At the r2SCAN+rVV10 level, SiMe3(NHSiMe3) adsorbed on bare Si0.5Ge0.5(100), with buckled dimers (p(2×2)) (intact molecule, surface coverage 0.82 nm^-2) (remark: one random arrangement of the alloy) shows a deformation energy of the surface of 0.56 eV, a deformation energy of the adsorbate of 0.83 eV, an interaction energy of the deformed adsorbate and surface of -2.42 eV and a nonlocal dispersion term of the adsorption energy of -0.62 eV.
At the r2SCAN+rVV10 level, RuCp2 adsorbed on bare α-quartz SiO2(0001), closed by siloxane bridges (coverage 0.70 per nm², intact) shows a deformation energy of the surface of 0.00 eV, a deformation energy of the adsorbate of 0.01 eV, an interaction energy of the deformed adsorbate and surface of -0.46 eV and a nonlocal dispersion term of the adsorption energy of -0.35 eV.
At the r2SCAN+rVV10 level, atomic I adsorbed on bare Cu(111) (coverage 1.14 per nm²) shows a deformation energy of the surface of 0.04 eV, an interaction energy of the deformed adsorbate and surface of -3.11 eV, a nonlocal dispersion term of the adsorption energy of -0.26 eV and a zero-point energy change on adsorption of 0.01 eV.
According to r2SCAN+rVV10, the SiH4/β-Si3N4(0001) adsorption system, bare surface (intact molecule, surface coverage 0.67 nm^-2) (remark: the surface is metastable, as it has a lower form; at best metastable, as a reacted form is lower in r2SCAN+rVV10) has a deformation energy of the surface of 0.18 eV, a deformation energy of the adsorbate of 0.25 eV, an interaction energy of the deformed adsorbate and surface of -1.41 eV, a nonlocal dispersion term of the adsorption energy of -0.20 eV, a zero-point energy change on adsorption of 0.08 eV and a highest harmonic wavenumber of the adsorbate of 2336 cm-1.
At the r2SCAN+rVV10 level, Al(iBu)3 adsorbed on hydroxylated α-Al2O3(0001), with 15.3 bridging OH per nm² (intact molecule, surface coverage 0.73 nm^-2) shows a deformation energy of the surface of 0.43 eV, a deformation energy of the adsorbate of 0.93 eV, an interaction energy of the deformed adsorbate and surface of -3.18 eV and a nonlocal dispersion term of the adsorption energy of -0.81 eV.
According to r2SCAN+rVV10, N2 on clean amorphous InGaZnO4 (intact molecule, surface coverage 0.86 nm^-2) (remark: one small patch, and a learned potential made the glass) has a deformation energy of the surface of 0.04 eV, a deformation energy of the adsorbate of 0.00 eV, an interaction energy of the deformed adsorbate and surface of -0.42 eV, a nonlocal dispersion term of the adsorption energy of -0.10 eV, a zero-point energy change on adsorption of 0.03 eV and a highest harmonic wavenumber of the adsorbate of 2435 cm-1.
At the r2SCAN+rVV10 level, InCl3 on hydroxylated monoclinic HfO2(-111) with 2.3 terminal and 2.3 bridging OH per nm² (intact molecule, surface coverage 0.76 nm^-2) shows a deformation energy of the surface of 1.56 eV, a deformation energy of the adsorbate of 1.39 eV, an interaction energy of the deformed adsorbate and surface of -5.88 eV, a nonlocal dispersion term of the adsorption energy of -0.54 eV, a zero-point energy change on adsorption of 0.04 eV and a highest harmonic wavenumber of the adsorbate of 367 cm-1.
At the r2SCAN+rVV10 level, acetic acid adsorbed on bare Si(100), with buckled dimers (p(2×2)) (intact molecule, surface coverage 0.85 nm^-2) shows a deformation energy of the surface of 0.33 eV, a deformation energy of the adsorbate of 2.81 eV, an interaction energy of the deformed adsorbate and surface of -4.74 eV and a nonlocal dispersion term of the adsorption energy of -0.22 eV.
According to r2SCAN+rVV10, ZrCp(NMe2)3 adsorbed on bare Ge(100), with buckled dimers (p(2×2)) (intact molecule, surface coverage 0.78 nm^-2) has a deformation energy of the surface of 0.75 eV, a deformation energy of the adsorbate of 1.22 eV, an interaction energy of the deformed adsorbate and surface of -4.03 eV and a nonlocal dispersion term of the adsorption energy of -0.94 eV.
At the r2SCAN+rVV10 level, aniline adsorbed on fluorinated rutile TiO2(110), with 5.2 terminal F and 5.2 bridging F per nm² (intact molecule, surface coverage 0.87 nm^-2) (remark: the gap nearly closes, so it's sensitive to the cell and method; the surface is metastable, as it has a lower form) shows a deformation energy of the surface of 0.32 eV, a deformation energy of the adsorbate of 0.10 eV, an interaction energy of the deformed adsorbate and surface of -1.57 eV and a nonlocal dispersion term of the adsorption energy of -0.39 eV.
According to r2SCAN+rVV10, H2S adsorbed on Co(0001), with a full layer of H in fcc hollows (coverage 1.19 per nm², intact) has a deformation energy of the surface of 0.00 eV, a deformation energy of the adsorbate of 0.00 eV, an interaction energy of the deformed adsorbate and surface of -0.19 eV, a nonlocal dispersion term of the adsorption energy of -0.13 eV, a zero-point energy change on adsorption of 0.02 eV and a highest harmonic wavenumber of the adsorbate of 2701 cm-1.
According to r2SCAN+rVV10, ZnEt2 adsorbed on bare monoclinic ZrO2(-111) (intact molecule, surface coverage 0.75 nm^-2) has a deformation energy of the surface of 0.28 eV, a deformation energy of the adsorbate of 0.50 eV, an interaction energy of the deformed adsorbate and surface of -2.37 eV and a nonlocal dispersion term of the adsorption energy of -0.59 eV.
According to r2SCAN+rVV10, the O adatom on GaN(0001) with 0.75 ML OH and 0.25 ML H2O (per top-layer Ga atom) (coverage of 0.95 nm⁻²) (remark: the slab has an unscreened polarization field; the surface is metastable, as it has a lower form; a bond of the surface opens) has a deformation energy of the surface of 2.03 eV, an interaction energy of the deformed adsorbate and surface of -4.05 eV, a nonlocal dispersion term of the adsorption energy of -0.12 eV, a zero-point energy change on adsorption of 0.09 eV and a highest harmonic wavenumber of the adsorbate of 915 cm-1.
According to r2SCAN+rVV10, HexSH adsorbed on Ru(0001), with a quarter layer of O in hcp hollows (2×2) (intact molecule, surface coverage 0.99 nm^-2) has a deformation energy of the surface of 0.06 eV, a deformation energy of the adsorbate of 0.09 eV, an interaction energy of the deformed adsorbate and surface of -2.36 eV and a nonlocal dispersion term of the adsorption energy of -0.76 eV.
According to r2SCAN+rVV10, clean TiN(100) with adsorbed Mo(C6H6)2 (intact molecule, surface coverage 0.86 nm^-2) has a deformation energy of the surface of 0.04 eV, a deformation energy of the adsorbate of 0.01 eV, an interaction energy of the deformed adsorbate and surface of -0.95 eV and a nonlocal dispersion term of the adsorption energy of -0.60 eV.
At the r2SCAN+rVV10 level, RuCpEt(CO)2 adsorbed on bare θ-TaN(0001), ending in Ta (intact molecule, surface coverage 1.12 nm^-2) (remark: the surface is metastable, as it has a lower form; at best metastable, as a reacted form is lower in r2SCAN+rVV10) shows a deformation energy of the surface of 0.47 eV, a deformation energy of the adsorbate of 6.64 eV, an interaction energy of the deformed adsorbate and surface of -13.63 eV and a nonlocal dispersion term of the adsorption energy of -1.14 eV.
At the r2SCAN+rVV10 level, MeOH adsorbed on bare hexagonal La2O3(0001) (intact molecule, surface coverage 0.83 nm^-2) (remark: at best metastable, as a reacted form is lower in r2SCAN+rVV10) shows a deformation energy of the surface of 0.09 eV, a deformation energy of the adsorbate of 0.06 eV, an interaction energy of the deformed adsorbate and surface of -0.95 eV, a nonlocal dispersion term of the adsorption energy of -0.17 eV, a zero-point energy change on adsorption of 0.04 eV and a highest harmonic wavenumber of the adsorbate of 3107 cm-1.
At the r2SCAN+rVV10 level, a substrate-free MoS2 monolayer with sulfur vacancies on 1/16 of its top-face S sites and adsorbed SiH4 (intact molecule, surface coverage 0.72 nm^-2) shows a deformation energy of the surface of 0.00 eV, a deformation energy of the adsorbate of 0.00 eV, an interaction energy of the deformed adsorbate and surface of -0.18 eV, a nonlocal dispersion term of the adsorption energy of -0.13 eV, a zero-point energy change on adsorption of 0.03 eV and a highest harmonic wavenumber of the adsorbate of 2230 cm-1.
At the r2SCAN+rVV10 level, HfCp(NMe2)3 adsorbed on Ir(111), with a quarter layer of O in fcc hollows (2×2) (coverage 0.98 per nm², intact) shows a deformation energy of the surface of 0.36 eV, a deformation energy of the adsorbate of 2.29 eV, an interaction energy of the deformed adsorbate and surface of -5.01 eV and a nonlocal dispersion term of the adsorption energy of -1.30 eV.
According to r2SCAN+rVV10, BuNH2 adsorbed on Mo(110), with half a layer of O in threefold hollows (2×1) (intact molecule, surface coverage 0.89 nm^-2) has a deformation energy of the surface of 0.24 eV, a deformation energy of the adsorbate of 0.06 eV, an interaction energy of the deformed adsorbate and surface of -1.90 eV and a nonlocal dispersion term of the adsorption energy of -0.52 eV.